Calculations on the Ga<sub>2</sub>GeTe (110) surface [I-42d] (thickness t = 16.8 Å) with vdW-DF2 (remark: doubtful: it includes the strain energy of another functional's geometry) yield a surface energy σ of 0.43 J m-2.